First-principles data

With rev-vdW-DF2, we obtain for SiF₂CH₃* → SiFCH₃* + F* on the Si-terminated CoSi₂(111) surface (remark: this method missed its lab check) an activation barrier from the adsorbed reactant of 0.46 eV. Calculations on the reaction AlH(N(CH3)2)2* → Al(N(CH3)2)2* + H* on Al/Co-terminated CoAl(110) with r2SCAN+rVV10//rev-vdW-DF2 (remark: the same calculation in rev-vdW-DF2 missed its lab check; the slab's lower magnetic state isn't used) yield an activation barrier from the adsorbed reactant of 0.12 eV and an energy of the transition state relative to the gas-phase reactant of -3.49 eV. With optB88-vdW//rev-vdW-DF2, we obtain for the reaction NH3* → NH2* + H* on Ru(0001) precovered with 1.9 acac per nm² (1.59 nm² cell, acac: acetylacetonate) (remark: the same calculation in rev-vdW-DF2 missed its lab check on clean surfaces' barriers; the barrier may be too high, as the path starts above the reactants' lowest state) an activation barrier from the adsorbed reactant of 1.79 eV and a reverse activation barrier from the separately adsorbed products of 1.46 eV. Calculations on the reaction MoCp(CO)2(NO)* → MoCp(CO)2* + NO* on Mo(110) precovered with 4.6 H per nm² (1.75 nm² cell) with r2SCAN+rVV10//rev-vdW-DF2 (remark: the same calculation in rev-vdW-DF2 missed its lab check on clean surfaces' barriers; only an estimate, as no saddle converged) yield an activation barrier from the adsorbed reactant of 0.64 eV, an energy of the transition state relative to the gas-phase reactant of -6.09 eV and an energy of the transition state less that on the clean surface, both relative to the gas of 0.17 eV. Calculations on the reaction Sc(N(CH3)2)3* → Sc(N(CH3)2)2* + N(CH3)2* on Al/Sc-terminated Al3Sc(111) with RPBE//rev-vdW-DF2 yield an activation barrier from the adsorbed reactant of 0.48 eV and an energy of the transition state relative to the gas-phase reactant of -0.27 eV. With optB88-vdW//rev-vdW-DF2, we obtain for the reaction SiH₃SiH₂SiH₂* → SiH₃SiH₂* + SiH₂* on Ni-terminated δ-Ni₂Si(100) (axes b < a < c) (remark: the same calculation in rev-vdW-DF2 missed its lab check; an adsorbate has partly split; only an estimate, as no saddle converged) an activation barrier from the adsorbed reactant of 0.75 eV. With r2SCAN+rVV10//rev-vdW-DF2, we obtain for Si(CH₃)₂(OC(CH₃)(CHC(CH₃)(O)))* → acac* + Si(CH₃)₂* on Ir(111) (acac: acetylacetonate) (remark: the same calculation in rev-vdW-DF2 missed its lab check) an activation barrier from the adsorbed reactant of 0.76 eV. Calculations on the reaction Al(CH3)2(Cp)* → Al(CH3)2* + (Cp)* on Al/Rh-terminated RhAl(110) with rev-vdW-DF2 (remark: this method missed its lab check; only an estimate, as no saddle converged) yield an activation barrier from the adsorbed reactant of 0.31 eV and an energy of the transition state relative to the gas-phase reactant of -2.10 eV.